Formula & System & Theory & Remark & Oxygen character of the valence-band-edge states & Ti-projected weight of the conduction band edge \\
\hline
anatase TiO2 with 4 interstitial H and 1 Ti vacancy in 16 formula units & lowest arrangement found, stress-free, space group P-4 & r2SCAN+rVV10 & not checked against measurements & 0.96 & 0.97 \\